Within r2SCAN, RbMnRhAs2 (I-4m2, No. 119) is found to have a net magnetization of 0.00 μB/atom.